DFT results

BaNd₄Se₆ (Cmcm, orthorhombic) was studied in HSE06 hybrid DFT (remark: 4f levels left out), where its theoretical energy band gap equals 0.0 eV.